With RPBE, we obtain for Cu diffusion along the Σ13 (31-40)[0001] symmetric tilt grain boundary in hcp Ru (remark: the same calculation in r2SCAN missed its lab check) a relative stability of substitutional Cu (energy above the lowest-energy Cu state there) of 0.00 eV, an energy of the Cu–vacancy complex on Ru sites above the most stable Cu configuration there of 1.11 eV and a ΔE of the Cu interstitial or interstitialcy vs. the most stable Cu configuration there of 1.44 eV.
With DFT (PBEsol), we obtain for Cu diffusion along the coincidence interface of Ru(0001) with bcc Ta(110) (matched at 6:5 surface cells, rotated by 19.5°, Ta strained by 0.2% and -1.8%) (remark: the same calculation in r2SCAN missed its lab check; an idealized interface) a relative stability of substitutional Cu (energy above the lowest-energy Cu state there) of 0.00 eV.